DFT results

Within HSE, Re on Zr's site in ZrO2 [Pca21] (remark: spin-orbit coupling matters here, and is left out; less sure for a partly filled d or f shell; a charge may not be stable; the host's gap may be too narrow) is found to have a transition level above valence band (+3/+2) of 1.95 eV, a transition level below conduction band (+3/+2) of 3.58 eV, a transition level above valence band (+2/+1) of 1.97 eV and a transition level below conduction band (+2/+1) of 3.56 eV.

Within HSE, an unsaturated Ga bond with As_2O back-bonds near the interface of Al2O3 on cation-terminated In0.5Ga0.5As(001) (interface 2: In0.5Ga0.5As(001)/Al2O3, lower In0.5Ga0.5As face, cation termination, 0.3 Å into In0.5Ga0.5As) (remark: one site in one model; one charge is only metastable; its depth differs with its charge; this method failed its lab check on Si and SiC) is found to have a transition level above valence band of In0.5Ga0.5As (+1/-1) of 1.04 eV and a transition level above valence band of In0.5Ga0.5As (0/-1) of 0.91 eV.

A selenium-for-nitrogen substitution in β-trisilicon tetranitride (N site with Si coordination number 3 and average bond distance 1.73 Å, supercell moment 1 μB for charge +2, 0 μB for charge +1, metastable atomic arrangement for charge +1) was studied in HSE06 + one-dimensional multiphonon theory (remark: such values missed their lab check badly, and real capture can be far faster), where its direct multiphonon capture cross-section at 300 K (hole capture at charge +1) equals 6.6e-19 cm², its direct multiphonon capture cross-section at 150 K (hole capture at charge +1) equals 4.6e-20 cm², its direct multiphonon capture cross-section at 450 K (hole capture at charge +1) equals 2.3e-18 cm², its direct multiphonon capture coefficient at 300 K (hole capture at charge +1) equals 7.6e-12 cm³/s and its activation energy of the capture cross-section near 300 K (hole capture at charge +1) equals 0.09 eV.

Within transition-state theory on RPBE//r2SCAN+rVV10, the reaction N-H* + HfCl4 → N-HfCl3* + HCl (first ligand exchange) on Si(100)-(2×1) with each dimer carrying NH2 on one atom and H on the other, NH2 always on the same side of the row (1.18 nm² surface cell) (remark: r2SCAN+rVV10 missed its lab check on barriers; a higher saddle may lie on the way; the products lie above the transition state) is found to have a log10 of the rate of crossing the barrier in s⁻¹ (from the gas at 1 Torr, per free site, 300 °C) of -5.2, a log10 of the rate of crossing the barrier in s⁻¹ (from the gas at 1 Torr, per free site, 400 °C) of -4.5, a log10 of the rate constant of crossing the barrier in s⁻¹ (from the adsorbed state, 100 °C) of 3.7, a log10 of the rate constant of crossing the barrier in s⁻¹ (from the adsorbed state, 200 °C) of 5.7 and a log10 of the rate constant of crossing the barrier in s⁻¹ (from the adsorbed state, 300 °C) of 6.9.

Within r²SCAN, one H sitting in an O vacancy of amorphous In-Zn oxide having In:Zn = 1:2 (charge +1, with H bonded to Zn at 1.76 Å, In at 1.92 Å, Zn at 1.94 Å, and 2.58 Å from the nearest O) (remark: a learned potential made the glass; this method's wavenumbers just missed their lab check) is found to have a highest harmonic wavenumber of H of 1296 cm-1 and a Bader charge of H of -0.44 e.

Within HSE, a silicon vacancy in 3C-carborundum (lowest-energy structure taken separately for each charge) (remark: not checked against measurements) is found to have a relaxation volume (charge -1, Fermi level at the valence band top) of 2.5 Å³, a relaxation volume (charge -1, Fermi level at the conduction band bottom) of 2.9 Å³, a slope of the formation energy with tensile biaxial strain in the (001) plane (charge -1, Fermi level at the valence band top) of -48 meV/% and a slope of the formation energy with tensile strain under uniaxial stress along [110] (charge -1, Fermi level at the valence band top) of -25 meV/%.

the gas-phase reaction RhHBr2 → RhBr + HBr was studied in transition-state theory on ωB97M(2)//PBE0-D3(BJ) (remark: not checked against measurements; the saddle lies below the separated products; the functionals disagree widely; a ground state's spin is unsure; spin-orbit coupling is treated only roughly; the program warned about an electronic state; the products need a change of spin), where its log10 of the high-pressure rate constant in s⁻¹ (200 °C) equals 0.8, its log10 of the high-pressure rate constant in s⁻¹ (300 °C) equals 3.1 and its log10 of the high-pressure rate constant in s⁻¹ (400 °C) equals 4.6.

Within HSE06 ΔSCF on r2SCAN geometries, an O atom (neighbours Zn at 1.88 Å (which has 4 O), Zn at 1.91 Å (4 O), In at 2.07 Å (5 O); 3.73 Å from the defect) at an O vacancy (charge 0; the missing O was bonded to 3 In; nearest metals In at 2.0 Å, Zn at 2.2 Å, In at 2.4 Å, In at 2.5 Å and In at 2.9 Å) in amorphous phase of In-Ga-Zn-O with 5:1:3 cation stoichiometry (remark: not checked against measurements; a learned potential made the glass; the structure isn't a minimum in HSE06; it may ionize in a larger cell) is found to have a core-level O 1s binding-energy shift (relative to its element's mean in the defect-free film) of -1.10 eV.